Crystal	Space group	System	Functional	Remark	Result
tetragonal Sr₈Pd₅Au	No. 82	neutral gold on the palladium site (site 2 of 2), 28-atom cell	HSE06	-	N(E) within ~0.4 eV of E_F 0.439 states/eV per atom
Mg2AuGaSe4	I-42m	neutral Ga vacancy, 32-atom cell	r²SCAN	-	largest atomic spin magnetic moment 0.117 μ_B
cubic TiPdNi₄	No. 216	neutral titanium vacancy, 24-atom cell	r²SCAN	-	N(E) within ~0.4 eV of E_F 1.245 states/eV per atom
bridgmanite (MgSiO₃)	No. 62	substitutional platinum impurity at the magnesium site, 1 in 8	mBEEF	-	total spin magnetic moment of the cell 1.999 μ_B; largest atomic spin magnetic moment 1.356 μ_B
KBiS2	P-3m1	(11-20) surface, 8.1 Å film	PBEsol+D3(BJ)	-	VBM depth below vacuum 4.43 eV
InSb2S4F	-	Mg substituting for Sb (5-fold site) in a sheet, 1 in 8	EV93	-	total spin magnetic moment of the cell 1 μ_B; largest atomic spin magnetic moment 0.153 μ_B
CaIr2Zn4	I4/mmm	(101) surface, 4.1 Å film	HSEsol	-	work function 4.54 eV
monoclinic Zr₂Sn₃S₅Se₅	No. 8	2D sheet, 2 layers	r2SCAN+D3(BJ)	-	conduction band minimum below the vacuum level 5.94 eV
cubic Cr₃Co	No. 223	neutral chromium vacancy, 32-atom cell	r²SCAN	doubtful	mean outward NN displacement Δr around the defect -0.030 Å; maximum host-atom displacement 0.199 Å
BaCaCdAs2	Cmc21	-	r²SCAN	-	calculated max. energy gap near E_F 1.114 eV; calculated energy gap between occupied and unoccupied states 1.114 eV
Ba2PI	R-3m	(11-20) surface, 9.4 Å film	r²SCAN	-	surface energy σ 0.55 J/m^2
orthorhombic Hf₃TiIn	No. 63	-	TM	-	N(E) within ~0.4 eV of E_F 1.002 states/eV per atom
(0001) hexagonal Pt surface	No. 194	11.5 Å film	HSE06	-	N(E) within ~0.4 eV of E_F 1.066 states/eV per atom
rhombohedral Zn₂Ga₃Al₆	No. 166	neutral aluminum vacancy (next to 9 Al and 3 Zn), 44-atom cell, from the pure elements	r2SCAN+SOC	-	E_form 0.70 eV
trigonal SrLaCu₂Sb₂	No. 164	-	PBEsol	-	lowest optical-branch frequency at the BZ center (negative for an imaginary mode) 75.95 cm^-1
cubic La₃Se₄	No. 220	substitutional bromine impurity at the selenium site, 1 in 16	OFR2	doubtful: it includes the strain energy of another functional's geometry	substitution energy E_sub 0.79 eV
CsLiTlBi	R3m	(11-20) surface, 7.3 Å film	r²SCAN	-	surface energy σ 0.30 J/m^2
monoclinic RaIrPtSe₂O₄	No. 5	-	PBEsol	-	cell volume per atom 18.6 Å3/atom
orthorhombic Cu₂AsSe₂S	No. 36	-	r²SCAN	-	ΔH_f -0.19 eV atom⁻¹
tetragonal Ir₄CoAl₅	No. 123	-	r²SCAN	-	N(E) within ~0.2 eV of E_F 0.167 states/eV per atom; spin polarization near E_F 39.37 %; largest atomic spin magnetic moment 0.794 μ_B
monoclinic Ba₃LaS₄	No. 13	-	r²SCAN	-	cell volume per atom 30.7 Å3/atom
monoclinic AgCrP₂S₆	No. 13	-	rVV10	not the ground state	largest atomic spin magnetic moment 2.758 μ_B
cubic Ca₂Rh₆B	No. 225	-	r²SCAN	-	cell parameter a 8.137 Å; density 8.734 g cm⁻³; mean nearest-neighbour (NN) spacing 2.277 Å; minimum distance between any two atoms 2.105 Å
GeBi4Te7	P-3m1	Ti substituting for Ge, 1 in 4	r2SCAN+rVV10	doubtful: the moment doesn't fit the electron count, so bands are partly filled on this k-mesh	total spin magnetic moment of the cell 1.829 μ_B; largest atomic spin magnetic moment 1.537 μ_B